First-principles data

According to DFT (PBEsol), LuTi2Al4 (No. 139) has a density of states within about 0.4 eV of the Fermi energy of 0.908 states/eV per atom, a Hill-averaged shear modulus GH of 67.36 GPa, a VRH Young's modulus of 165.8 GPa, an elastic stiffness coefficient c11 of 171.8 GPa, an elastic stiffness coefficient c12 of 86.89 GPa and an elastic stiffness coefficient c13 of 61.85 GPa.
According to HSE06 hybrid DFT, ordered Pd4Sn0.5Ge0.5 (No. 12) has a density of states within about 0.4 eV of the Fermi energy of 0.304 states/eV per atom and a highest Γ-point phonon frequency of the simulation cell of 249.9 cm^-1.